DFT results

Formula, System, Functional, Remark, C_Q (e²qQ/h) of ²H [MHz], EFG asymmetry parameter η
amorphous oxide of Ga and Zn in the atomic ratio 1:5, "H atom (neighbours Zn at 1.62 Å (which has 3 O), Zn at 1.73 Å (3 O); nearest O at 2.53 and 2.77 Å) at interstitial H (charge -1; as H on metal; nearest metals Zn at 1.6 Å, Zn at 1.7 Å, Zn at 3.2 Å, Zn at 3.2 Å and Zn at 3.2 Å)", HSE06 on r2SCAN geometries, "such values missed their lab check, which had only other elements; a learned potential made the glass; usually not the lowest form at this charge", 0.052, 0.82